Simulation summary

Q: What does PBEsol give for tetragonal Ti1 V3 (P4/nmm, #129)?
A: The E_f is 0.03 eV atom⁻¹.

Q: What does r2SCAN give for chalcopyrite AgAlS₂?
A: The E_f is -0.92 eV atom⁻¹.